| Crystal | Space group | System | Method | Remark | Step dipole moment per repeat unit (positive when it reduces the work function) [D] |
|---|---|---|---|---|---|
| cobalt metal | #194 | [1-210] step (for a miscut toward (10-10)) on the (10-11) surface, (30-32) vicinal slab, no reconstruction, step height 1 layer, terrace width 12.5 Å, short first interlayer spacing on the terrace, lowest-energy step-edge termination (PBEsol), minimum coordination number 8 at Co | r2SCAN+rVV10 on rescaled PBEsol geometries | such dipoles came out smaller than the few measured ones | -0.005 |